Relaxed structures from a DFT study of interstitial N at the Si core of the Frank partial of vacancy type in SiC (P63mc)

They can include metastable forms and reference structures, such as a clean host or a free molecule. Learned potentials proposed many of the starting structures, and made any amorphous part.

The defect in the dipole's cell (C360NSi360, charge +1), relaxed in r2SCAN:
721
Lattice="15.9459 -19.0004 0.0069 16.0182 19.0004 0.1043 0 0 12.3107" pbc="T T T"
Si 21.266 -10.876 0.047
C 15.936 -9.082 0.032
Si 19.48 -8.429 0.047
C 14.201 -6.495 0.044
C 21.261 -8.981 0.055
Si 24.803 -8.03 0.075
C 19.495 -6.538 0.062
C 24.817 -6.15 0.074
Si 15.987 -5.932 0.056
Si 21.252 -5.85 0.065
C 16.037 -4.06 0.079
C 21.278 -3.982 0.077
C 10.715 -3.711 0.059
Si 17.8 -3.435 0.076
Si 12.553 -3.339 0.085
Si 23.018 -3.29 0.079
C 17.872 -1.56 0.085
Si 16.128 -0.934 0.109
C 16.117 0.932 0.115
C 21.19 0.928 0.088
Si 19.476 1.566 0.094
C 8.984 2.863 0.113
C 14.284 3.41 0.131
C 19.464 3.435 0.098
Si 10.727 3.745 0.139
Si 21.213 4.02 0.094
Si 16.018 4.059 0.111
C 10.684 5.604 0.106
Si 7.115 5.749 0.065
C 16.003 5.931 0.097
C 21.259 5.87 0.088
Si 12.452 6.373 0.104
Si 17.761 6.577 0.089
C 7.127 7.659 0.066
C 12.466 8.252 0.09
Si 10.658 8.681 0.085
Si 15.991 9.076 0.084
C 10.666 10.566 0.072
C 12.693 -1.513 0.155
Si 10.982 -0.871 0.214
Si 14.38 1.55 0.159
C 11.042 0.918 0.269
Si 9.222 1.022 0.385
Si 6.358 0.231 1.226
C 8.005 -3.319 1.409
Si 4.466 -2.306 1.432
C 4.497 -0.358 1.361
C 16.777 -16.763 1.498
C 18.612 -14.203 1.53
C 13.196 -14.093 1.527
Si 15.008 -13.52 1.531
C 15.029 -11.593 1.55
C 9.724 -11.109 1.533
Si 13.279 -10.836 1.547
C 7.947 -8.386 1.511
Si 11.516 -8.153 1.545
C 6.171 -5.673 1.485
Si 7.976 -5.224 1.468
C 2.639 -2.904 1.467
Si 0.799 0.315 1.464
C 6.347 2.286 1.482
Si 2.662 2.875 1.485
Si 20.403 -13.516 1.552
C 20.4 -11.584 1.575
Si 18.606 -10.997 1.564
C 18.602 -9.095 1.578
C 13.265 -8.942 1.558
C 23.932 -8.738 1.606
Si 16.832 -8.461 1.575
Si 22.136 -8.278 1.595
C 16.851 -6.569 1.592
C 22.158 -6.389 1.603
C 11.524 -6.27 1.557
Si 18.617 -5.934 1.599
Si 13.343 -5.836 1.584
Si 23.92 -5.629 1.611
C 18.654 -4.059 1.614
C 13.403 -3.986 1.62
C 23.957 -3.742 1.617
Si 15.186 -3.419 1.622
Si 20.403 -3.399 1.613
Si 9.823 -3.013 1.601
C 29.14 -2.962 1.616
Si 25.695 -2.846 1.617
C 20.472 -1.536 1.618
N 25.668 -1.052 1.621
Si 18.709 -0.931 1.63
Si 23.931 -0.829 1.636
C 30.906 -0.326 1.604
Si 27.149 0.096 1.626
C 18.643 0.934 1.631
C 23.768 0.936 1.648
Si 22.005 1.525 1.624
C 27.239 2.395 1.626
Si 29.122 2.94 1.621
Si 8.035 3.307 1.628
C 22.05 3.369 1.628
Si 23.844 3.798 1.64
Si 18.612 4.07 1.637
C 8.026 5.219 1.615
C 23.912 5.645 1.631
C 13.366 5.841 1.645
C 18.628 5.942 1.629
Si 25.74 5.991 1.634
Si 9.773 6.098 1.639
Si 15.119 6.536 1.636
Si 20.399 6.528 1.625
C 9.796 7.983 1.625
Si 7.982 8.38 1.606
C 15.123 8.421 1.625
C 20.413 8.404 1.619
Si 23.992 8.726 1.625
Si 13.329 8.936 1.627
Si 18.651 9.083 1.619
C 13.326 10.834 1.616
C 18.645 10.979 1.61
Si 11.519 11.291 1.612
Si 22.206 11.419 1.608
Si 16.863 11.63 1.611
C 11.513 13.203 1.609
C 16.851 13.55 1.602
Si 13.239 14.065 1.609
Si 18.648 14.172 1.591
Si 14.996 16.735 1.597
C 15.278 -1.553 1.652
Si 13.549 -0.916 1.69
C 13.564 0.926 1.714
Si 16.919 1.567 1.657
C 11.672 3.321 1.688
C 16.873 3.443 1.651
Si 13.401 3.99 1.67
C 9.954 -1.181 1.784
Si 11.824 1.506 1.781
C 8.767 -0.071 2.035
C 7.287 -0.562 2.607
Si 7.188 -2.511 2.904
Si 3.572 0.304 2.936
Si 15.861 -16.112 3.04
Si 8.85 -7.849 3.049
C 8.838 -5.951 3.025
Si 5.32 -4.946 3.017
C 5.354 -3.003 2.98
C 1.726 -0.33 2.987
C 3.584 2.236 3.013
Si 5.403 2.909 3.031
C 15.901 -14.187 3.065
Si 17.705 -13.561 3.071
Si 12.364 -13.321 3.067
C 17.713 -11.641 3.096
C 12.376 -11.402 3.082
Si 15.936 -10.981 3.091
Si 21.266 -10.876 3.12
Si 10.635 -10.576 3.073
C 15.936 -9.082 3.106
C 21.261 -8.981 3.124
C 10.601 -8.684 3.078
Si 14.179 -8.374 3.102
Si 19.479 -8.429 3.121
Si 24.803 -8.029 3.144
C 14.2 -6.494 3.121
C 19.494 -6.539 3.134
C 24.815 -6.149 3.148
Si 15.986 -5.933 3.133
Si 21.251 -5.852 3.141
Si 10.666 -5.574 3.095
C 21.277 -3.986 3.146
C 10.715 -3.71 3.136
C 21.164 0.925 3.138
C 5.38 4.873 3.082
Si 7.115 5.749 3.142
C 7.127 7.659 3.142
C 21.307 10.852 3.149
Si 19.542 11.589 3.146
C 14.162 13.48 3.15
C 19.536 13.507 3.132
Si 15.943 14.177 3.142
C 15.921 16.106 3.134
Si 17.742 16.745 3.112
Si 26.545 -5.279 3.157
C 16.036 -4.061 3.157
Si 17.797 -3.437 3.156
C 26.544 -3.359 3.168
Si 12.554 -3.338 3.163
Si 23.015 -3.29 3.158
Si 28.212 -2.388 3.187
C 17.866 -1.562 3.173
C 12.695 -1.512 3.234
C 23.104 -1.424 3.195
Si 16.124 -0.934 3.193
Si 21.307 -0.91 3.172
C 28.087 -0.359 3.195
Si 29.971 0.327 3.151
C 16.104 0.931 3.207
Si 14.373 1.551 3.244
Si 19.457 1.566 3.168
C 30.036 2.276 3.153
C 8.985 2.863 3.191
C 24.651 3.149 3.222
Si 26.498 3.283 3.17
C 14.28 3.41 3.212
C 19.46 3.436 3.173
Si 10.728 3.745 3.217
Si 21.21 4.022 3.163
Si 16.014 4.06 3.192
C 26.584 5.221 3.167
C 10.684 5.604 3.184
C 16.002 5.932 3.177
C 21.258 5.873 3.162
Si 23.06 6.341 3.169
Si 12.452 6.373 3.182
Si 17.759 6.579 3.169
C 23.072 8.211 3.164
C 12.466 8.252 3.168
C 17.767 8.468 3.16
Si 10.658 8.681 3.163
Si 21.318 8.966 3.158
Si 15.99 9.076 3.162
C 10.666 10.566 3.151
C 15.98 10.977 3.153
Si 14.182 11.541 3.154
Si 10.983 -0.87 3.292
C 11.044 0.918 3.348
Si 9.224 1.022 3.463
Si 24.227 1.395 3.456
Si 6.358 0.231 4.304
C 4.497 -0.357 4.438
Si 7.977 -5.223 4.545
C 8.005 -3.319 4.486
C 2.639 -2.904 4.545
Si 4.467 -2.306 4.51
Si 0.799 0.317 4.54
C 16.777 -16.76 4.572
C 18.612 -14.202 4.606
C 13.223 -14.054 4.604
Si 15.024 -13.498 4.608
Si 20.404 -13.516 4.628
C 15.038 -11.58 4.628
C 9.729 -11.103 4.61
Si 18.607 -10.996 4.64
Si 13.282 -10.833 4.621
C 13.266 -8.94 4.635
C 7.948 -8.385 4.589
Si 11.516 -8.152 4.621
C 11.524 -6.27 4.634
C 6.171 -5.672 4.562
Si 22.081 1.564 4.601
C 6.347 2.286 4.56
Si 2.662 2.876 4.561
C 20.401 -11.583 4.651
C 18.602 -9.094 4.654
C 23.93 -8.739 4.681
Si 16.832 -8.461 4.65
Si 22.123 -8.298 4.672
C 16.851 -6.57 4.669
C 22.129 -6.427 4.68
Si 18.617 -5.936 4.675
Si 13.344 -5.836 4.662
Si 23.877 -5.703 4.689
C 18.656 -4.062 4.69
C 13.403 -3.986 4.698
C 23.861 -3.881 4.694
Si 15.187 -3.42 4.702
Si 20.405 -3.403 4.689
Si 9.824 -3.013 4.679
Si 25.518 -2.976 4.684
C 29.149 -2.967 4.71
C 15.278 -1.555 4.736
C 20.47 -1.542 4.708
Si 24.224 -1.108 4.699
Si 18.712 -0.933 4.714
C 30.906 -0.323 4.678
Si 27.177 0.513 4.708
C 18.655 0.932 4.715
Si 16.927 1.566 4.741
C 27.353 2.499 4.702
Si 29.178 3.01 4.695
Si 8.035 3.307 4.705
C 16.876 3.442 4.73
C 22.049 3.407 4.701
Si 23.841 3.844 4.737
Si 13.401 3.989 4.75
Si 18.615 4.069 4.714
C 8.025 5.219 4.692
C 23.915 5.674 4.725
C 13.366 5.84 4.724
C 18.629 5.941 4.708
Si 25.745 6 4.707
Si 9.773 6.097 4.716
Si 15.118 6.536 4.716
Si 20.4 6.526 4.704
C 9.796 7.982 4.703
Si 7.983 8.379 4.683
C 15.123 8.421 4.704
C 20.414 8.402 4.698
Si 23.992 8.727 4.703
Si 13.329 8.936 4.705
Si 18.652 9.083 4.697
C 13.325 10.834 4.694
C 18.645 10.979 4.688
Si 11.518 11.291 4.691
Si 22.206 11.42 4.686
Si 16.863 11.63 4.689
C 11.513 13.205 4.69
C 16.852 13.55 4.681
Si 13.24 14.064 4.693
Si 18.649 14.172 4.669
Si 14.999 16.738 4.679
Si 13.549 -0.917 4.771
C 25.23 0.471 4.764
C 13.564 0.925 4.8
C 11.672 3.32 4.767
C 9.953 -1.18 4.861
Si 11.825 1.506 4.863
C 8.767 -0.071 5.112
C 7.287 -0.562 5.685
Si 7.188 -2.511 5.981
Si 3.572 0.305 6.013
C 14.04 -16.702 6.125
Si 15.875 -16.102 6.119
C 15.909 -14.178 6.143
Si 17.711 -13.557 6.15
Si 12.378 -13.306 6.145
Si 8.85 -7.847 6.126
C 8.838 -5.95 6.102
Si 5.321 -4.945 6.095
C 5.354 -3.002 6.057
C 1.727 -0.329 6.064
C 3.584 2.237 6.09
Si 5.403 2.909 6.108
C 17.716 -11.638 6.174
C 12.38 -11.394 6.159
Si 15.941 -10.974 6.17
Si 21.265 -10.881 6.199
Si 10.636 -10.573 6.151
C 15.938 -9.078 6.185
C 21.257 -8.991 6.205
C 10.601 -8.683 6.156
Si 14.18 -8.373 6.18
Si 19.477 -8.432 6.199
Si 24.803 -8.04 6.224
C 14.201 -6.494 6.199
C 19.489 -6.542 6.214
C 24.81 -6.166 6.226
Si 15.988 -5.933 6.211
Si 21.244 -5.86 6.22
Si 10.666 -5.574 6.173
Si 26.534 -5.275 6.229
C 16.039 -4.061 6.235
C 21.266 -3.988 6.229
C 10.715 -3.71 6.214
Si 17.802 -3.437 6.235
Si 12.553 -3.339 6.241
Si 23.005 -3.311 6.232
C 26.509 -3.339 6.228
Si 28.182 -2.354 6.233
C 23.17 -1.402 6.246
Si 21.359 -0.905 6.223
C 28.08 -0.286 6.233
Si 29.981 0.346 6.219
C 21.252 0.926 6.166
Si 19.516 1.562 6.228
Si 26.541 3.318 6.237
C 19.47 3.432 6.249
Si 21.215 4.02 6.237
C 5.38 4.874 6.159
C 26.594 5.238 6.248
Si 7.115 5.748 6.219
C 21.26 5.873 6.245
Si 17.76 6.577 6.247
C 7.127 7.658 6.219
C 23.072 8.217 6.245
C 12.467 8.25 6.246
C 17.766 8.467 6.238
Si 10.659 8.678 6.241
Si 21.317 8.968 6.237
Si 15.99 9.076 6.24
C 10.667 10.561 6.229
C 21.307 10.853 6.226
C 15.98 10.977 6.23
Si 14.182 11.541 6.232
Si 19.542 11.59 6.224
C 14.164 13.479 6.229
C 19.537 13.508 6.21
Si 15.944 14.178 6.22
C 15.924 16.108 6.213
Si 17.744 16.746 6.189
C 17.873 -1.562 6.257
C 12.692 -1.513 6.313
Si 16.13 -0.936 6.275
C 16.122 0.93 6.294
Si 14.383 1.55 6.328
C 8.984 2.863 6.269
C 24.686 3.098 6.259
C 14.285 3.409 6.291
Si 10.727 3.744 6.296
Si 16.019 4.058 6.272
C 10.684 5.604 6.262
C 16.003 5.931 6.256
Si 23.059 6.35 6.252
Si 12.452 6.372 6.26
Si 10.981 -0.871 6.37
C 11.041 0.918 6.427
Si 24.476 1.273 6.41
Si 9.222 1.022 6.541
Si 6.358 0.231 7.381
C 4.497 -0.357 7.516
C 6.171 -5.671 7.64
Si 7.976 -5.223 7.623
C 8.004 -3.319 7.564
C 2.642 -2.904 7.621
Si 4.468 -2.305 7.587
Si 0.802 0.32 7.616
Si 22.19 1.53 7.638
C 6.346 2.287 7.638
Si 2.666 2.878 7.64
C 16.783 -16.757 7.651
C 18.615 -14.2 7.685
C 13.229 -14.046 7.683
Si 15.031 -13.492 7.687
Si 20.405 -13.516 7.707
C 15.04 -11.575 7.706
C 20.402 -11.585 7.731
C 9.727 -11.104 7.688
Si 18.608 -10.995 7.72
Si 13.283 -10.832 7.701
C 18.602 -9.094 7.734
C 13.266 -8.94 7.715
Si 16.833 -8.459 7.73
C 7.949 -8.381 7.667
Si 22.122 -8.302 7.75
Si 11.516 -8.152 7.7
C 16.852 -6.568 7.748
C 11.524 -6.27 7.712
Si 13.344 -5.837 7.74
Si 18.65 14.172 7.746
Si 14.993 16.744 7.749
C 23.928 -8.743 7.761
C 22.127 -6.431 7.758
Si 18.618 -5.934 7.755
Si 23.875 -5.711 7.765
C 18.661 -4.057 7.77
C 13.404 -3.987 7.776
C 23.859 -3.885 7.771
Si 15.187 -3.421 7.779
Si 20.411 -3.393 7.77
Si 9.823 -3.013 7.756
Si 25.52 -2.988 7.77
C 29.13 -2.947 7.767
C 15.275 -1.557 7.811
C 20.512 -1.524 7.778
Si 24.25 -1.122 7.79
Si 13.547 -0.918 7.848
Si 18.741 -0.933 7.788
C 30.906 -0.315 7.752
C 25.36 0.422 7.839
Si 27.271 0.506 7.787
C 18.724 0.933 7.796
Si 16.966 1.565 7.821
C 27.374 2.509 7.779
Si 29.2 3.022 7.774
Si 8.034 3.307 7.783
C 11.673 3.32 7.844
C 16.887 3.44 7.809
C 22.073 3.372 7.76
Si 23.852 3.807 7.772
Si 13.401 3.989 7.827
Si 18.625 4.063 7.79
C 8.025 5.219 7.77
C 23.923 5.647 7.791
C 13.366 5.84 7.801
C 18.632 5.937 7.786
Si 25.743 6.001 7.782
Si 9.773 6.096 7.794
Si 15.118 6.536 7.793
Si 20.401 6.525 7.78
C 9.796 7.981 7.781
Si 7.982 8.376 7.761
C 15.122 8.421 7.781
C 20.413 8.402 7.775
Si 23.993 8.734 7.78
Si 13.328 8.936 7.782
Si 18.652 9.083 7.775
C 13.323 10.834 7.771
C 18.646 10.979 7.765
Si 11.516 11.292 7.766
Si 22.206 11.421 7.764
Si 16.864 11.629 7.766
C 11.507 13.211 7.762
C 16.854 13.55 7.757
Si 13.234 14.073 7.762
C 9.952 -1.181 7.939
C 13.563 0.924 7.875
Si 11.824 1.506 7.939
C 8.765 -0.072 8.19
C 7.286 -0.562 8.763
C 5.354 -3.002 9.135
Si 7.188 -2.511 9.059
C 1.728 -0.328 9.14
Si 3.573 0.305 9.091
C 14.045 -16.701 9.207
Si 15.879 -16.102 9.199
C 15.911 -14.178 9.221
Si 17.712 -13.557 9.229
Si 12.377 -13.315 9.225
C 12.374 -11.402 9.237
Si 15.942 -10.973 9.249
Si 10.634 -10.573 9.23
C 10.601 -8.684 9.234
Si 8.85 -7.847 9.206
C 8.838 -5.95 9.181
Si 5.321 -4.945 9.173
C 3.585 2.237 9.169
Si 5.403 2.909 9.188
C 5.38 4.874 9.239
C 17.717 -11.637 9.253
Si 21.265 -10.881 9.279
C 15.938 -9.077 9.265
C 21.257 -8.99 9.285
Si 14.18 -8.373 9.259
Si 19.478 -8.432 9.279
Si 24.803 -8.04 9.303
C 14.201 -6.494 9.277
C 19.491 -6.541 9.293
C 24.81 -6.166 9.305
Si 15.988 -5.933 9.29
Si 21.246 -5.859 9.298
Si 10.666 -5.574 9.251
Si 26.536 -5.276 9.309
C 16.039 -4.061 9.313
C 21.271 -3.987 9.307
C 10.714 -3.711 9.292
Si 17.802 -3.436 9.311
Si 12.553 -3.339 9.318
Si 23.013 -3.317 9.314
C 26.512 -3.337 9.312
Si 28.19 -2.356 9.308
C 17.874 -1.562 9.321
C 23.192 -1.407 9.328
Si 16.13 -0.937 9.344
Si 21.393 -0.901 9.312
C 28.103 -0.286 9.329
Si 29.994 0.345 9.305
C 21.404 0.943 9.296
Si 19.587 1.568 9.319
C 8.984 2.863 9.347
C 24.638 3.048 9.328
Si 26.57 3.308 9.322
C 19.486 3.431 9.325
Si 21.231 4.008 9.31
Si 16.021 4.059 9.346
C 26.577 5.222 9.327
C 10.683 5.604 9.339
Si 7.115 5.748 9.298
C 16.003 5.931 9.331
C 21.267 5.864 9.313
Si 12.452 6.373 9.337
Si 23.061 6.351 9.316
Si 17.761 6.576 9.323
C 7.127 7.658 9.299
C 23.072 8.217 9.315
C 12.467 8.25 9.324
C 17.767 8.466 9.315
Si 10.659 8.678 9.317
Si 21.317 8.968 9.312
Si 15.99 9.076 9.317
C 10.667 10.561 9.305
C 21.307 10.853 9.304
C 15.98 10.977 9.307
Si 14.183 11.541 9.306
Si 19.542 11.59 9.302
C 14.164 13.478 9.297
C 19.537 13.508 9.288
Si 15.944 14.178 9.293
C 15.924 16.107 9.282
Si 17.744 16.746 9.264
C 12.691 -1.514 9.389
Si 10.98 -0.871 9.447
C 16.123 0.929 9.355
Si 24.788 1.247 9.369
Si 14.385 1.549 9.396
C 14.286 3.409 9.366
Si 10.727 3.744 9.373
C 11.04 0.917 9.503
Si 9.221 1.022 9.618
Si 6.358 0.231 10.459
C 8.004 -3.319 10.642
C 4.496 -0.357 10.594
C 16.78 -16.76 10.732
C 7.948 -8.385 10.744
C 6.171 -5.672 10.718
Si 7.976 -5.224 10.702
C 2.639 -2.904 10.699
Si 4.466 -2.306 10.665
Si 0.805 0.317 10.695
C 6.347 2.286 10.716
Si 2.664 2.877 10.72
C 18.613 -14.201 10.764
C 13.224 -14.055 10.761
Si 15.026 -13.497 10.763
Si 20.404 -13.515 10.786
C 15.037 -11.58 10.782
C 20.402 -11.583 10.811
C 9.729 -11.105 10.766
Si 18.607 -10.996 10.799
Si 13.281 -10.835 10.781
C 18.603 -9.094 10.814
C 13.265 -8.942 10.791
C 23.93 -8.739 10.842
Si 16.833 -8.46 10.81
Si 22.124 -8.297 10.828
Si 11.515 -8.153 10.778
C 16.853 -6.569 10.827
C 22.13 -6.426 10.837
C 11.524 -6.271 10.79
Si 18.619 -5.934 10.834
Si 13.344 -5.837 10.818
Si 23.879 -5.705 10.843
C 18.661 -4.058 10.848
Si 20.411 -3.395 10.846
Si 9.823 -3.013 10.834
C 29.154 -2.969 10.827
C 20.488 -1.529 10.833
C 30.917 -0.323 10.831
C 18.703 0.936 10.846
C 8.025 5.219 10.849
C 23.916 5.671 10.847
Si 7.983 8.379 10.84
C 13.325 10.834 10.847
C 18.646 10.978 10.842
Si 11.518 11.29 10.842
Si 22.206 11.42 10.841
Si 16.864 11.629 10.844
C 11.513 13.205 10.836
C 16.852 13.55 10.834
Si 13.242 14.063 10.833
Si 18.649 14.172 10.824
Si 15.004 16.737 10.821
C 13.403 -3.987 10.853
C 23.867 -3.882 10.852
Si 15.186 -3.42 10.855
Si 25.529 -2.987 10.86
C 15.277 -1.555 10.884
Si 24.239 -1.124 10.889
Si 13.548 -0.917 10.922
Si 18.726 -0.931 10.852
C 25.32 0.438 10.938
Si 27.257 0.494 10.893
C 13.563 0.925 10.946
Si 16.954 1.566 10.879
Si 22.135 1.562 10.938
C 27.365 2.494 10.865
Si 29.191 3.012 10.856
Si 8.034 3.307 10.861
C 11.672 3.321 10.921
C 16.886 3.441 10.881
C 22.055 3.402 10.861
Si 23.835 3.845 10.861
Si 13.401 3.989 10.902
Si 18.626 4.065 10.866
C 13.366 5.84 10.878
C 18.633 5.938 10.86
Si 25.742 5.999 10.874
Si 9.773 6.097 10.872
Si 15.118 6.536 10.869
Si 20.404 6.521 10.854
C 9.796 7.982 10.858
C 15.123 8.42 10.858
C 20.415 8.399 10.85
Si 23.992 8.728 10.857
Si 13.329 8.936 10.859
Si 18.653 9.082 10.851
C 9.952 -1.181 11.017
Si 11.824 1.506 11.014
C 8.765 -0.072 11.268
C 7.286 -0.562 11.841
Si 7.188 -2.511 12.137
C 5.353 -3.003 12.213
C 1.727 -0.33 12.221
Si 3.572 0.304 12.17
Si 24.25 1.397 12.181
C 3.585 2.236 12.247
Si 15.865 -16.111 12.28
C 15.901 -14.187 12.299
Si 17.706 -13.561 12.307
Si 12.366 -13.32 12.306
C 17.713 -11.641 12.331
C 12.377 -11.402 12.316
Si 15.936 -10.98 12.328
Si 10.635 -10.577 12.309
C 10.601 -8.685 12.312
Si 14.179 -8.375 12.336
Si 8.85 -7.849 12.283
C 8.838 -5.951 12.258
Si 10.666 -5.574 12.328
Si 5.32 -4.946 12.25
Si 5.403 2.909 12.265
C 5.38 4.873 12.316
Si 17.743 16.745 12.344
Si 26.548 -5.282 12.384
C 26.55 -3.36 12.377
Si 28.223 -2.395 12.358
C 23.112 -1.419 12.375
Si 21.313 -0.908 12.379
C 28.122 -0.368 12.378
Si 29.991 0.324 12.38
C 30.041 2.274 12.39
C 24.66 3.155 12.367
Si 26.506 3.288 12.404
C 26.587 5.223 12.406
Si 23.06 6.34 12.402
C 23.073 8.21 12.396
C 17.767 8.467 12.391
Si 21.318 8.965 12.39
C 21.307 10.851 12.381
C 15.98 10.977 12.385
Si 14.182 11.541 12.385
Si 19.542 11.589 12.379
C 14.162 13.48 12.378
C 19.536 13.507 12.365
Si 15.943 14.177 12.373
C 15.921 16.106 12.364
